Computed values

We ran DFT-HSE06 on a defect pair of a Cl dopant on a Se site and a Cl dopant on a Se site in 2H-WSe2 (P63/mmc) (2H polytype, at the measured lattice, charge 0, D3h symmetry) (remark: the structure may be metastable in r2SCAN) and found that its mean distance from Cl to 3 W neighbours (for the other of the defect's two Cl) is 2.500 Å and its mean distance from Cl to 3 W neighbours (for one of the defect's two Cl) is 2.500 Å.